Calculations on interstitial O near the interface of Al2O3 on GaN(0001) (2.2 Å into the GaN from interface 1, the Ga face, (0001), of GaN against Al2O3, bonded to 4 Ga at charge +2, bonded to 3 Ga at charge -2) with HSE06 (remark: one site in one model; one charge is only metastable; this method missed its lab check; includes rebonding) yield a vertical transition level relative to the valence band maximum of GaN, q = -1 → 0 of 0.23 eV, an E_rel (q: -1 → 0, after the vertical transition) of 3.16 eV and a ΔQ = (Σ m_i ΔR_i²)^½ between charge states 0 and -1 of 6.4 amu^½ Å.

With harmonic transition-state theory on r²SCAN+rVV10//rev-vdW-DF2, we obtain for Si₃H₈* ⟶ SiH₃SiHSiH₃* + H* on a 8.9 nm⁻² Cl-precovered, Si-terminated IrSi(011) surface (b < a < c) (simulation cell of 1.57 nm² in the surface plane) (remark: the same calculation in rev-vdW-DF2 missed its lab check on clean surfaces' barriers) a lg(k_fwd/s⁻¹) at 200 °C of 3.3, a lg(k_fwd/s⁻¹) at 300 °C of 4.4 and a lg(k_fwd/s⁻¹) at 400 °C of 5.2.

Calculations on the band of the symmetric N-C stretch of CH3 bonded to N (mixed with the torsion of OH bonded to Si; Si-O stretch of OH bonded to Si; the lower in wavenumber of 2 such; one mode per cell) at the reacting site after the step O-H* + SiMe2(NMe2)2 → O-SiMe(NMe2)2* + CH4 on hydroxylated (101) face of α-cristobalite SiO₂ with 4.9 OH nm⁻² present as single silanols (lateral cell size 1.6 nm²) with rev-vdW-DF2 (remark: not checked against measurements; the product may have lower forms) yield an I_IR per cell (E ⊥ surface) of 38 km/mol.

With HSE06, we obtain for O vacancy with 2 added F atoms near the monoclinic HfO₂(001)/amorphous SiO₂ interface (6.2 Å from interface 1 on the amorphous SiO₂ side) (remark: one site in one model; not checked against measurements) a binding energy (positive if bound) relative to 2 separate atoms of interstitial F 4.7 Å into the amorphous SiO2 (Fermi level at the CBM of monoclinic HfO2) of 0.22 eV.

With rev-vdW-DF2 on r²SCAN+rVV10 geometries, we obtain for the reaction Si-N + HCl → Si-Cl + H-N of one molecule with one Si-N bond in silicon-rich amorphous SiN:H network in which H makes up 13% of the atoms (Si₅₂N₅₆H₁₆ cell) (min. found across such bonds) (remark: barely checked against measurements; the glass is a bond-switching model; probably about 0.2 eV too low, to judge by coupled cluster on molecules; the attacked bond doesn't fully break) a reaction barrier measured from the free molecule and the empty glass of -0.25 eV.

Calculations on Pt migration by the vacancy mechanism in TaN (P-6m2) (on N's site, paired with a vacancy of N, rich limits set by the pure elements or spontaneous vacancies, ignoring other compounds) with r2SCAN (remark: this method missed its lab check; an upper bound; diffusion in real samples may be far faster) yield a Q with thermal equilibrium vacancies (Ta-rich limit) of 5.87 eV and a Q with thermal equilibrium vacancies (N-rich limit) of 8.52 eV.

Calculations on the gas-phase oxidative addition Ru(C6H6) + GeH4 → RuH(C6H6)(GeH3) with ωB97X-D3(BJ) yield a reacting Ge-H bond distance in reactant 2 of 1.53 Å, a Mayer bond order of the second reactant's reacting germanium–hydrogen bond of 0.96 and a charge on the germanium centre in the second reactant by Hirshfeld partitioning of 0.24 e.

Calculations on an O atom (bonded to 1 In, 2 Ga and 1 Zn at 1.98 to 2.23 Å) in In-Ga-Zn oxide (amorphous, 1:3:2 metal atomic ratio) (defect-free quenched configuration #8) with r²SCAN with semicore states (remark: such values missed their lab check; a learned potential made the glass) yield a C_Q (e²qQ/h) of ¹⁷O of 2.28 MHz.

With r2SCAN, we obtain for a pair made of the zirconium vacancy and an indium-for-zirconium substitution in rock-salt ZrN (Fm-3m, no. 225) (at the global minimum of its migration energy profile) (remark: a rival form or path lies close; not checked against measurements) an Ω_rel of -1.6 Å^3.

Calculations on Hf(NH₃)Br/HfN(100) with mixed Hf/N termination with rev-vdW-DF2 yield a sum of net atomic Bader charges over the adsorbate of 0.07 e, a work function change upon adsorption at one adsorbate per 1.03 nm² of -0.58 eV and a highest unscaled harmonic adsorbate frequency ω_max of 3407 cm-1.

With harmonic transition-state theory on rev-vdW-DF2, we obtain for TaCl₅(a) → TaCl₄(a) + Cl(a) on Al-terminated Al₃Ta(110) predosed to a coverage of 17.9 Ta atoms/nm² (simulation cell of 1.4 nm² in the surface plane) (remark: this method missed its lab check on clean surfaces' barriers; may be too fast, as any rise to the separated fragments isn't counted; further bonds break past the saddle) a common logarithm of the reaction probability per molecule striking the surface from the gas at 300 °C of 0.0.

With HSE06 (partly with r²SCAN force constants) + T-matrix, we obtain for V on Sn's site in rutile SnO2 (P42/mnm) (charge +1) (remark: not checked against measurements; the defect's scattering is probably a little low; a charged defect's resonance can depend on the cell's size; the change in the bonds probably reaches beyond the atoms calculated; rough, as an atom is too loosely held to be harmonic) a lowest phonon scattering resonance frequency (sharp or broad) from phase-shift analysis of 0.83 THz.

Calculations on a pair made of a chlorine-for-oxygen substitution and a beryllium-for-gallium substitution in beta-Ga₂O₃ (C2/m, no. 12) (charge +1, spin 1/2, on the Ga site with 4 O at a mean 1.84 Å and the O site with 3 Ga at a mean 1.91 Å, about C1 symmetry, nucleus: Ga with 4 O at 1.82 to 1.88 Å, 3.27 Å from the atom with the most spin) with DD-PBE0 on HSE06 geometries yield a C_Q(⁶⁹Ga) of 24.2 MHz and an integrated spin magnetization in the atom's Voronoi volume of -0.003 electrons.

Calculations on the reaction Al(C2H5)2(dmap)* → Al(C2H5)(dmap)* + C2H5* on Al/Cu-terminated η2-CuAl(001) (axes b < c < a) (dmap: 1-dimethylamino-2-propoxide) with RPBE//rev-vdW-DF2 (remark: this method puts whole depositions too far uphill) yield an energy of reaction with all species adsorbed separately of -0.53 eV.

With rev-vdW-DF2, we obtain for the surface reaction SiF₂CH₃(a) → CH₃(a) + SiF₂(a) on NiSi(010) terminated by both Ni and Si atoms (cell with b < a < c) a length of the breaking C-Si bond in the transition state of 2.06 Å, an absolute value of the transition-state imaginary frequency, frozen slab of 155 cm-1, a net charge on the adsorbate at the saddle point (Bader partitioning) of -0.17 e and a ZPE correction to E_a,fwd of -0.04 eV.

With r²SCAN+rVV10//rev-vdW-DF2, we obtain for AlBr3 adsorbed on Al-terminated D023-ZrAl3(110) (remark: the same calculation in rev-vdW-DF2 missed its lab check on binding energies) a ΔG_ads (harmonic approximation, 200 °C, 10 Pa) of -1.17 eV, a ΔG_ads (harmonic approximation, 300 °C, 10 Pa) of -0.92 eV and a ΔG_ads (harmonic approximation, 400 °C, 10 Pa) of -0.67 eV.

With r2SCAN, we obtain for a pair made of an interstitial hydrogen atom and silicon on the carbon site in 4H-SiC (C(h) site, total magnetization 1 μ_B (q = 0) and 0 μ_B (q = -1), metastable structure at q = -1) (remark: one charge is never the lowest (negative U); this method missed its lab check) a (0/-) acceptor level above the valence band of 1.43 eV and a (0/-) acceptor level below the conduction band of 1.18 eV.

Calculations on the formation of neutral [Ru(NO₃)₂(OH)(H₂O)₃] and H⁺ from the [Ru(NO₃)₂(H₂O)₄]⁺ cation in water (ligand, in any protonation state: nitrate) with ωB97M-V/SMD//B3LYP-D4 with 12 explicit outer waters (remark: this method missed its lab check; the method's mean absolute error on like measurements is 1.6 log units) yield a negative base-10 logarithm of the acid dissociation constant at 25 °C of 1.7 and a standard Gibbs free energy of reaction at 25 °C of 9.7 kJ mol⁻¹.

With ωB97X-D3(BJ), we obtain for the product adduct in the gas-phase ligand-exchange reaction of RhHCl₂ with AlH₃ to give RhH₂Cl and AlH₂Cl (on the triplet surface) a scissile Rh–Cl bond distance of 3.66 Å, a Mayer bond order of the Rh–Cl bond broken in the reaction of 0.03, a scissile Al–H bond distance of 1.88 Å, a Mayer bond order of the Al–H bond broken in the reaction of 0.28, a Rh-H bond distance (bond that forms during the reaction) of 1.65 Å and a Mayer bond order of the Rh–H bond formed in the reaction of 0.55.

Calculations on the reaction W-O + HBr → W-Br + H-O of one molecule with one W-O bond in glassy WO₃ (one bond chosen as representative, 1.91 Å long, coordination 5 O at the attacked W and 2 W at the leaving O, angle at that O 108°) with PBE0-D3(BJ) on r²SCAN+rVV10 geometries (remark: not checked against measurements; a learned potential made the glass; its cells are open ones, with large voids; the search is unsure in glasses with a metal) yield a pre-reactive complex energy relative to the separated reactants (free molecule and empty glass) of -0.49 eV.

Calculations on NbN (Fm-3m) (in biaxial tension in (111), equal strains in the plane, free along its normal) with PBEsol (remark: in r2SCAN the structure is unstable, or nearly so, even before it's strained) yield a mean in-plane true stress σ_∥ (biaxial ε = 0.8%) of 2.65 GPa, a mean in-plane true stress σ_∥ (biaxial ε = 2%) of 7.26 GPa, a mean in-plane true stress σ_∥ (biaxial ε = 4%) of 15.5 GPa, a mean in-plane true stress σ_∥ (biaxial ε = 6%) of 22.4 GPa, a mean in-plane true stress σ_∥ (biaxial ε = 8%) of 28.5 GPa and a mean in-plane true stress σ_∥ (biaxial ε = 10%) of 33.0 GPa.

With r²SCAN+rVV10 + harmonic transition-state theory on rescaled rev-vdW-DF2 geometries and vibrations, we obtain for B penetration into Cu(100) (1.7 B atoms/nm², from the lowest-energy site within 2.15 Å below the surface to the lowest-energy site at a depth of 2.15–4.3 Å) (remark: not checked against measurements; a host atom moved far off its site; metastable, as a structure with a displaced host atom lies lower; a whole plane shifted sideways, so it may depend on the slab's size) a log₁₀ rate constant (s⁻¹) at 200 °C of 2.4, a log₁₀ rate constant (s⁻¹) at 300 °C of 4.2 and a log₁₀ rate constant (s⁻¹) at 400 °C of 5.5.

Calculations on an O atom (bonded to 4 In; 2.80 Å from the defect) at an O vacancy with one H 2.1 Å away (charge -1; as H on metal; the missing O was bonded to 3 In; the metals nearest to the vacant site are In at 1.6 Å, In at 1.8 Å, In at 2.1 Å, In at 3.6 Å and In at 3.8 Å) in amorphous In2O3 with LAK on r²SCAN geometries (remark: such values missed their lab check; a learned potential made the glass; it may ionize in a larger cell; metals trap two of the electrons, and in HSE06 such forms are almost never as stable as charge +1) yield a C_Q (e²qQ/h) of ¹⁷O of 1.95 MHz.

With DD-PBE0 on HSE06 geometries, we obtain for Ag on C's site in C (Fd-3m) (charge +1, spin 1, about C3v symmetry, nucleus: C with 4 C at 1.52 to 1.55 Å, 2.27 Å from the atom with the most spin, mean of 6 alike) an A_iso(¹³C) of 16.2 MHz, an anisotropic ¹³C HFC A_aniso (A∥ = A_iso + 2A_aniso) of 2.37 MHz and an integrated spin magnetization in the atom's Voronoi volume of 0.036 electrons.

Calculations on a neutral Sb atom on N's site in H-covered AlN(0001)-2×2 with N adatoms (1.00 nm² cell) with r²SCAN+rVV10 (remark: this method missed its lab check; includes a rearrangement of the surface) yield a segregation energy from the sixth atomic layer to an adatom's place (negative if favourable) of -7.86 eV, a segregation energy from the sixth atomic layer to the second atomic layer (negative if favourable) of -7.91 eV and a segregation energy from the sixth atomic layer to the fourth atomic layer (negative if favourable) of -0.74 eV.

Calculations on the elementary step *N₂H₄ → 2 *NH₂ on Mo(321) in the presence of 12.6 preadsorbed NH species per nm² (simulation cell of 1.11 nm² in the surface plane) with harmonic transition-state theory on optB88-vdW//rev-vdW-DF2 (remark: the same calculation in rev-vdW-DF2 missed its lab check on clean surfaces' barriers; the barrier may be too high, as the path starts above the reactants' lowest state; any barrier to entering the layer is left out) yield a log10 of the reactive sticking coefficient at 300 °C, neglecting site blocking by the layer of 0.0.

With LAK on r²SCAN geometries, we obtain for InP (space group F-43m) doped with Hg to 1.2×10²¹ cm⁻³ (6.25% substitution of In) (periodic impurity array (q = 0), undoped r2SCAN+rVV10 latt. params., w/o SOC) (remark: not checked against measurements) a Fermi velocity relative to that of the undoped band, corrected for supercell zone folding of 1.01, a fraction of spectral weight remaining in the unfolded band at the Fermi surface (FS) of 73 %, a Hg band character at E_F of 8.5 % and a contribution of the replaced host atom to the band at the Fermi surface before doping of 1.7 %.

Calculations on Ta on Hf's site next to Y on Hf's site in HfZrO4 (Pc) (polar orthorhombic phase, Hf and Zr in alternate (001) planes, charge +1, spin 1/2, about C1 symmetry, nucleus: Hf with 7 O at 2.03 to 2.22 Å, 2.21 Å from the atom with the most spin) with DD-PBE0 on HSE06 geometries (remark: a lower, rearranged state exists) yield an integrated spin magnetization in the atom's Voronoi volume of -0.017 electrons.

Calculations on the reaction MoO2Br2(g) + 9/2 N2H4(g) → MoN(s) + Br2(g) + 7 H2(g) + 4 N2(g) + 2 H2O(g) with rev-vdW-DF2 (remark: this method missed its lab check, putting depositions too far uphill) yield a reaction energy (electronic) of -0.58 eV, a Δ_rG at 200 °C, p_i = 1 bar for every gas of -7.38 eV, a Δ_rG at 300 °C, p_i = 1 bar for every gas of -8.42 eV and a Δ_rG at 400 °C, p_i = 1 bar for every gas of -9.49 eV.

Calculations on a regular Si atom (as a self-trapping site) near the interface of SiO2 on Si(001) (at a depth of 2.3 Å in amorphous SiO₂ from interface 2, 4-fold coordinated by O) with r2SCAN (remark: one site in one model; shallow levels aren't counted) yield a thermodynamically stable charge state across the entire band gap of Si of 0.00 e.

With PBE0-D3(BJ)//ωB97X-D3(BJ), we obtain for the gas-phase silylation Pt(MeCp)(CH3)3 + SiHCl3 → Pt(SiCl3)(MeCp)(CH3)2 + CH4 (remark: not checked against measurements; part of the path wasn't followed, so the barrier may be higher) an enthalpy of the singlet transition state relative to the separated reactants at 298 K of 105.3 kJ mol⁻¹.

With HSE06, we obtain for a copper-for-yttrium substitution in cubic Y₂O₃ (charge -1, spin 1/2, on the Y site with 6 O at a mean 2.28 Å, about C1 symmetry, nucleus: O with 1 Cu at 2.07 Å and 3 Y at 2.28 to 2.37 Å, 2.07 Å from the atom with the most spin, mean of 2 alike) a net p-electron spin within the atom's projector augmented-wave sphere of 0.054 electrons.